DFT results

Ge3S2I2 (C2/m), sheet, 1 layer by r²SCAN+rVV10 → mean distance to the closest neighbouring atom 2.577 Å, separation of the outermost nuclei along the surface normal 5.558 Å, lattice parameter a 4.001 Å, unit-cell parameter b 12.40 Å
cubic zirconium trialuminide, (111) surface, 4.7 Å film by GGA-PBEsol → mean distance to the closest neighbouring atom 2.733 Å, film thickness measured between the outermost atomic centers 2.741 Å, shortest nearest-neighbor distance 2.703 Å
SrMg4 (I4/m), (001) surface, 10.6 Å film by GGA-PBEsol → mean distance to the closest neighbouring atom 3.014 Å, film thickness measured between the outermost atomic centers 8.536 Å, shortest nearest-neighbor distance 2.885 Å
K2MgSnTe4 (I-42m), (100) surface, 8.6 Å film by HSE → mean distance to the closest neighbouring atom 2.976 Å, film thickness measured between the outermost atomic centers 7.524 Å, shortest nearest-neighbor distance 2.748 Å
MgGaAs (C2), (100) surface, 3.7 Å film by HSE → mean distance to the closest neighbouring atom 2.448 Å, film thickness measured between the outermost atomic centers 2.709 Å, shortest nearest-neighbor distance 2.394 Å
MgBeZn2Te4 (P3m1), (11-20) surface, 8.5 Å film by HSE → mean distance to the closest neighbouring atom 2.552 Å, film thickness measured between the outermost atomic centers 7.359 Å, shortest nearest-neighbor distance 2.362 Å
Ra2ZrO4 (I4/mmm), (100) surface, 10.5 Å film by HSE → mean distance to the closest neighbouring atom 2.280 Å, film thickness measured between the outermost atomic centers 8.486 Å, shortest nearest-neighbor distance 1.991 Å
Ta3TiC4, (11-20) thin film, about 8 Å thick ({110} on the underlying cubic axes), with W for the outermost Ta by GGA-PBEsol → mean distance to the closest neighbouring atom 2.110 Å, separation of the outermost nuclei along the surface normal 6.361 Å, nearest-neighbor distance between a substituted site and the rest of the film 2.036 Å
Ti2AlN MAX phase, (10-10) surface, 7.7 Å film by r²SCAN → mean distance to the closest neighbouring atom 2.205 Å, film thickness measured between the outermost atomic centers 6.969 Å, shortest nearest-neighbor distance 2.018 Å
Zr2PdGa (P4/mmm), (110) surface, 4.3 Å film by r²SCAN → mean distance to the closest neighbouring atom 2.794 Å, film thickness measured between the outermost atomic centers 2.255 Å, shortest nearest-neighbor distance 2.751 Å
Ag2SiTe3 (Cmc21), (010) surface, 3.8 Å film by HSE → mean distance to the closest neighbouring atom 2.533 Å, film thickness measured between the outermost atomic centers 2.159 Å, shortest nearest-neighbor distance 2.416 Å
TaNb2VN4 (P-6m2), (11-20) surface, 7.2 Å film by GGA-PBEsol → mean distance to the closest neighbouring atom 2.068 Å, film thickness measured between the outermost atomic centers 5.694 Å, shortest nearest-neighbor distance 1.911 Å
PuCoC2 (Amm2), (010) surface, 4.5 Å film by GGA-PBEsol → mean distance to the closest neighbouring atom 1.755 Å, film thickness measured between the outermost atomic centers 3.264 Å, shortest nearest-neighbor distance 1.378 Å
ilmenite-type zinc metasilicate, (11-20) surface, 7.1 Å film by HSE → mean distance to the closest neighbouring atom 1.752 Å, film thickness measured between the outermost atomic centers 6.779 Å, shortest nearest-neighbor distance 1.616 Å
Rh2In2Sn (P-3m1), (10-10) surface, 3.8 Å film by r²SCAN → mean distance to the closest neighbouring atom 2.630 Å, film thickness measured between the outermost atomic centers 2.776 Å, shortest nearest-neighbor distance 2.608 Å
MnFeSi (P-62m), (10-10) surface, 10.9 Å film by GGA-PBEsol → mean distance to the closest neighbouring atom 2.333 Å, film thickness measured between the outermost atomic centers 9.581 Å, shortest nearest-neighbor distance 2.246 Å